DFT results

Q: What does DFT (PBE) give for FeB-type YNi(0 1 0) (Pnma, no. 62) (slab thickness = 4.1 Å) (remark: doubtful)?
A: The electron work function is 3.07 eV.

Task: estimate the DFT (PBE) result for lonsdaleite germanium(11-20) (film thickness: 10.0 Å, termination: H).
Answer: E_vac − E_CBM 3.51 eV

Task: estimate the r2SCAN meta-GGA result for WMo3Te2S6 (Pm, no. 6) (remark: doubtful: it includes the strain energy of another functional's geometry).
Answer: E_f -0.78 eV per atom

Q: What does MS2 give for SnGeSeTe(11-20) (R3m, no. 160) (slab thickness = 4.2 Å) (remark: doubtful: it includes the strain energy of another functional's geometry)?
A: The γ_surf is 0.24 J m-2.